WC predicts that Mn5FeCo4 in P4/mmm has a net magnetization of 1.88 μB per atom. r²SCAN predicts that tetragonal V₃Pb₄O₁₀ in #139 has a net magnetization of 0.18 μB per atom. PBEsol gives hexagonal Mn₄SiC₂As in #187 (remark: not the ground state) a net magnetization of 0.84 μB per atom. LDA predicts that TaIrCo4 in F-43m (+1.5% biaxial strain in the (001) plane) has a net magnetization of 0.65 μB per atom. rMGGAC predicts that NbCo2Pb in Fm-3m has a net magnetization of 0.75 μB per atom. HSE03 gives CuMoO4 in Cmcm (+2.4% uniaxial strain along [100]) a net magnetization of 0.17 μB per atom. PBEsol predicts that Cr2MoZn12 in I4/m (on the lattice of Cr2MoAu12) has a net magnetization of 0.50 μB per atom. PBEsol gives MgMnCu2N in P4/mmm a net magnetization of 0.00 μB per atom.